PBEsol gives trigonal Ta2TiC3 (space group #164) an average DOS within approximately ±0.2 eV of the Fermi level of 0.314 states/eV per atom, an orientationally averaged unscreened plasma frequency of 6.675 eV, an unscreened plasma energy in the basal plane of 6.635 eV, a Drude plasma energy ħω_p along the c axis of 6.755 eV, a directionally averaged resistivity–mean free path product of 8.710 10⁻¹⁶ Ω m² and an in-plane ρλ product of 8.775 10⁻¹⁶ Ω m².
LDA gives orthorhombic PtAg3 (space group #47) an average DOS within approximately ±0.2 eV of the Fermi level of 0.339 states/eV per atom, a ⟨vF⟩ of 7.945 10⁵ m/s, an orientationally averaged unscreened plasma frequency of 6.566 eV and a directionally averaged resistivity–mean free path product of 10.61 10⁻¹⁶ Ω m².
PBEsol predicts that cubic LaIn3 (space group #221) (remark: doubtful) has an average DOS within approximately ±0.2 eV of the Fermi level of 0.568 states/eV per atom and a ⟨vF⟩ of 4.633 10⁵ m/s.
PBE+SOC predicts that β-Sn (at 1.5 GPa) has an average DOS within approximately ±0.2 eV of the Fermi level of 0.446 states/eV per atom and a ⟨vF⟩ of 12.91 10⁵ m/s.
r2SCAN predicts that cubic KTaSe3 (space group #221) has an average DOS within approximately ±0.2 eV of the Fermi level of 0.384 states/eV per atom.
r2SCAN gives hexagonal KSnP (space group #194) (lattice fixed to that of KZnP) an average DOS within approximately ±0.2 eV of the Fermi level of 0.560 states/eV per atom.
PBE gives hexagonal VTaC2 (space group #187) an average DOS within approximately ±0.2 eV of the Fermi level of 0.550 states/eV per atom and a ⟨vF⟩ of 4.589 10⁵ m/s.
revPBE predicts that rhombohedral ZrTiC (space group #160) has an average DOS within approximately ±0.2 eV of the Fermi level of 0.535 states/eV per atom and a ⟨vF⟩ of 3.283 10⁵ m/s.